Simulation summary

| Formula | Space group | Method | E_f [eV atom⁻¹] | measured |
|---|---|---|---|---|
| Ba2IrI2 | P-3m1 | vdW-DF-cx | -0.65 | - |
| cesium erbium zinc selenide CsErZnSe3 | Cmcm | r2SCAN+rVV10 | -1.66 | - |
| TiOCl | Pmmn | r2SCAN+D4 | -2.68 | formation enthalpy = -180 kcal/mol (298 K) |
| lutetium scandium vanadium oxide LuScV2O8 | I-4m2 | r²SCAN | -3.19 | - |